* In0.5625Al0.4375As0.9375Sb0.0625/In0.25Al0.75As0.625Sb0.375 on InP(001): HSE06 + SOC electron barrier from the first layer into the second 0.569 eV, hole barrier from the first layer into the second -0.244 eV, computed first layer's gap 1.171 eV, computed second layer's gap 1.496 eV